First-principles data

Task: estimate the r²SCAN+rVV10 result for Sr2AuTe (Cmcm, no. 63).
Answer: interband ε2 (3 eV) 7.9 and interband ε2 (5 eV) 5.3